Simulation summary

r²SCAN gives orthorhombic Y₃MoN₅ [Pbcm] a net moment of 0.00 μB per atom.
r²SCAN+U gives triclinic BaCo₂GeO₆ [P1̄] a net moment of 0.00 μB per atom.
r²SCAN gives trigonal Li₂NiSi₂ [P3̄m1] a net moment of 0.00 μB per atom.
r²SCAN predicts that Nb5Co3 [Cmmm] has a net moment of 0.57 μB per atom.